DFT results

Compound, Space group, System, Method, Remark, Fault energy per unit area [mJ/m²]
SiC, P6₃mc, IDB* inversion domain boundary on (101̄0), HSE06 on r2SCAN geometries, not checked against measurements, 473